Simulation summary

When RbKBrI [P4/mmm] is calculated with PBEsol, the lowest optical phonon frequency at Γ (imaginary shown as negative) is 27.79 cm-1, the average electronic part of the relative permittivity is 2.749, the long-wavelength refractive index n$_∞$ averaged over polarisation directions is 1.658 and the birefringence (n$_e$ − n$_o$) is -0.001.

We ran PBEsol on HfHgGa$_2$ [P4/mmm] and found that its lowest optical phonon frequency at Γ (imaginary shown as negative) is 72.67 cm-1.

When K$_2$TlBr$_3$ [Immm] is calculated with PBEsol, the lowest optical phonon frequency at Γ (imaginary shown as negative) is 37.29 cm-1, the average electronic part of the relative permittivity is 3.367 and the long-wavelength refractive index n$_∞$ averaged over polarisation directions is 1.835.

We ran PET-OMat-S (machine-learned potential) on NiAuCu3In [P3m1] and found that its lowest optical phonon frequency at Γ (imaginary shown as negative) is 68.28 cm-1.